First-principles data

At the PET-OMat-S (machine-learned potential) level, PdTe5 (palladium telluride) (C2/m) shows a mean atomic volume of 29.5 A^3/atom.
According to PET-OMat-S (machine-learned potential), the Ti-Ta-Ir-Ru compound TiTaIrRu5 (Pmm2) (remark: without LO-TO splitting) has a highest Γ-point phonon frequency of 217 1/cm.
At the PET-OMAD-S (machine-learned potential) level, the Ca-Pd-Ag-Ga compound Ca2Pd3AgGa4 (P-4m2) (-0.5% biaxial strain parallel to (001)) shows an E_strain of 0.130 meV per atom and a half-trace of the in-plane stress tensor (compression negative) of -0.190 GPa.
At the optB88-vdW level, the Mn-Sn compound MnSn2 (I4/mcm) (+1.2% biaxial strain parallel to (110)) shows a net magnetization of 0.87 μB/atom.
According to LDA, ordered ZnSn0.5Si0.5O3 (R3) has a theoretical bandgap of 2.19 eV.
At the HSEsol level, Pb3ZnS4 (lead zinc sulfide) (Pmm2) shows a theoretical bandgap of 0.98 eV.
According to r2SCAN+D3(BJ), ErSeBr (Pmmn) (remark: not the ground state) has a largest single-site spin moment (m_max) of 2.947 μB.
At the GGA-PBEsol level, TiRuNi2Si5 (P3m1) shows a formation energy of -0.49 eV atom⁻¹.
At the r²SCAN level, CuCdAlSe3 (copper cadmium aluminum selenide) (Cm) shows a formation energy of -0.74 eV atom⁻¹.
At the PBEsol+DMFT level, the Nb-Ru-Co compound NbRu4Co3 (Cmm2) (at p = 1.5 GPa) shows a largest paramagnetic-state d-shell local moment at long times of 0.340 μB, a maximum instantaneous local moment of a d shell of 1.719 μB and a quasi-particle mass in units of the bare band mass of 1.438.
At the HSE level, Ga2Al3NP4 (R3m) (fixed Ga2Al3NAs4 cell) shows a theoretical lowest direct bandgap of 0.804 eV.
At the DD-RSH-CAM level, NaBrF2 (R-3m) shows an onset energy of strong light absorption (abs. coeff. 10/μm) of 9.432 eV, a R(589 nm) of 3.795 %, an optical constant n at 589 nm of 1.484, an extinction coefficient at 589 nm of 0.000, an optical constant n at 193 nm of 1.605 and an extinction coefficient at 193 nm of 0.001.
At the r²SCAN level, the Nb-Cu-Al compound NbCu2Al (P63/mmc) shows a formation energy of -0.11 eV atom⁻¹.
At the r²SCAN level, the Ni-Au-In compound NiAuIn (Imma) shows a unit-cell parameter a of 5.541 Å, a lattice parameter b of 6.645 Å, a c of 5.980 Å, a density of 11.18 g/cc and a ⟨dNN⟩ of 2.629 Å.
According to GGA-PBEsol, Y4Sb3S (Pmm2) has a formation energy of -1.29 eV atom⁻¹.
At the rVV10 level, TaCr4Al3 (P4/mmm) shows a mean atomic volume of 14.4 A^3/atom.